First-principles data

formula	symmetry	case	functional	remark	phonon frequency at 50% cumulative lattice thermal conductivity [THz]	phonon MFP at 50% thermal conductivity accumulation [nm]
AlSb	F-43m	Mo on Al's site, charge +1, 2 unpaired electrons, no free-carrier scattering, 1e20 defects/cm³, 300 K, relaxation-time approximation	r2SCAN + T-matrix and Boltzmann transport	this method missed its lab check on dopants that give free carriers; the defect's scattering is probably a little low; leaves out scattering by the defect's spin or reorientation	1.2	260
ZnInGaO4	R3m	Ag on In's site, ordered model, neutral, 2 unpaired electrons, 1e20 defects/cm³, 300 K, relaxation-time approximation	r2SCAN + T-matrix and Boltzmann transport	this method missed its lab check; leaves out scattering by the defect's spin or reorientation; the change in the bonds probably reaches beyond the atoms calculated; the real, disordered material conducts heat much less well	1.7	170
4H-SiC	-	Ti-for-C substitution, 4H, Ti_C(h), off-center and interstitial-plus-vacancy-like, charge +1, 1 unpaired electron, [Ti_C] = 1e20 cm⁻³, free-carrier scattering not included, 300 K, RTA	PBEsol (partly with r2SCAN force constants) + T-matrix and Boltzmann transport	the same calculation in r2SCAN missed its lab check on dopants that give free carriers; the defect's scattering is probably a little low; leaves out scattering by the defect's spin or reorientation; from a small supercell, whose images affect the defect strongly	2.3	1900
rutile SnO$_2$	P4$_2$/mnm	Fe-for-Sn substitution, within the relaxation time approximation at 300 K, 1 × 10^20 defects per cm^3, each with charge -1 and 5 unpaired electrons, no scattering by free carriers	r2SCAN + T-matrix and Boltzmann transport	this method missed its lab check on dopants that give free carriers; the defect's scattering is probably a little low; leaves out scattering by the defect's spin or reorientation	2.9	77
zinc-blende GaSb	-	H in an interstitial position, defect charge +1, conc. 1E20 cm-3, temp. 300 K, relaxation-time approx., w/o free-carrier scattering	PBEsol (partly with r2SCAN force constants) + T-matrix and Boltzmann transport	the same calculation in r2SCAN missed its lab check on dopants that give free carriers; the defect's scattering is probably a little low; the host's gap nearly or wholly closes in this functional; rough, as an atom is too loosely held to be harmonic	0.96	290
c-BN	-	Co-for-B substitution, defect conc. 1E20/cm³, zero charge, 2 unpaired e⁻, temp. 300 K, relaxation-time approx.	HSE06 (partly with r2SCAN force constants) + T-matrix and Boltzmann transport	the same calculation in r2SCAN missed its lab check; leaves out scattering by the defect's spin or reorientation; rough, as its electronic state depends on the k-points; the force constants are rough	11	64
beta-Ga$_2$O$_3$	C2/m	Nb-for-Ga substitution, Ga(oct) site, q = +1, 1 unpaired electron, phonon scattering by free carriers omitted, 1×10^20 cm^-3 defects, T = 300 K, RTA solution of the BTE	HSE06 (partly with r2SCAN force constants) + T-matrix and Boltzmann transport	the same calculation in r2SCAN missed its lab check on dopants that give free carriers; the defect's scattering is probably a little low; leaves out scattering by the defect's spin or reorientation	2.2	75
zinc-blende GeSi	F-43m	Cd on Si's site, ordered model, charge -2, no free-carrier scattering, 1e20 defects/cm³, 300 K, relaxation-time approximation	PBEsol (partly with r2SCAN force constants) + T-matrix and Boltzmann transport	the same calculation in r2SCAN missed its lab check on dopants that give free carriers; the real, disordered material conducts heat much less well	1.2	360
diamond-cubic Ge	Fd-3m	Mn on Ge's site, neutral, 3 unpaired electrons, 1e20 defects/cm³, 300 K, relaxation-time approximation	HSE06 (partly with r2SCAN force constants) + T-matrix and Boltzmann transport	the same calculation in r2SCAN missed its lab check; leaves out scattering by the defect's spin or reorientation; from a small supercell, whose images affect the defect strongly	0.99	400
B3 AlAs	-	Cr-for-Al substitution, within the relaxation time approximation at 300 K, 1 × 10^20 defects per cm^3, each with charge -1 and 4 unpaired electrons, no scattering by free carriers	HSE06 (partly with r2SCAN force constants) + T-matrix and Boltzmann transport	the same calculation in r2SCAN missed its lab check on dopants that give free carriers; the defect's scattering is probably a little low; leaves out scattering by the defect's spin or reorientation; from a small supercell, whose images affect the defect strongly; the force constants are rough	3.0	54
wurtzite GaN	-	Fe in an interstitial position, within the relaxation time approximation at 300 K, 1 × 10^20 defects per cm^3, each with charge +2 and 4 unpaired electrons, no scattering by free carriers	HSE06 (partly with r2SCAN force constants) + T-matrix and Boltzmann transport	the same calculation in r2SCAN missed its lab check on dopants that give free carriers; the defect's scattering is probably a little low; leaves out scattering by the defect's spin or reorientation; the force constants are rough	1.6	1200
rutile GeO$_2$	P4$_2$/mnm	Mg in an interstitial position, defect charge +2, conc. 1E20 cm-3, temp. 300 K, relaxation-time approx., w/o free-carrier scattering	HSE06 (partly with r2SCAN force constants) + T-matrix and Boltzmann transport	the same calculation in r2SCAN missed its lab check on dopants that give free carriers; the defect's scattering is probably a little low	3.5	55
zincite (ZnO)	-	Co-for-Zn substitution, defect conc. 1E20/cm³, zero charge, 3 unpaired e⁻, temp. 300 K, relaxation-time approx.	PBEsol (partly with r2SCAN force constants) + T-matrix and Boltzmann transport	the same calculation in r2SCAN missed its lab check; leaves out scattering by the defect's spin or reorientation; the change in the bonds probably reaches beyond the atoms calculated; sensitive to a small gap between the defect's levels	2.1	130
zinc-blende InAs	F$\bar{4}$3m	Mg in an interstitial position, defect charge +2, conc. 1E20 cm-3, temp. 300 K, relaxation-time approx., w/o free-carrier scattering	r2SCAN + T-matrix and Boltzmann transport	this method missed its lab check on dopants that give free carriers; the defect's scattering is probably a little low; the host's gap nearly or wholly closes in this functional	0.96	450